{"formula": "La-Hf compound LaHf₅", "sg": "P6̄2m, hexagonal", "xc": "r²SCAN", "spectral width of the hyperbolic regime [eV]": 0.00, "mean interband ε″ (800–2500 nm)": 54}
{"formula": "Pt-Ag-Au compound Pt₂Ag₇Au₂", "sg": "C2/m, monoclinic", "xc": "r²SCAN", "CIELAB lightness L*": 82, "a*": 1, "CIELAB b*": 4, "C* value in CIELAB color space": 4}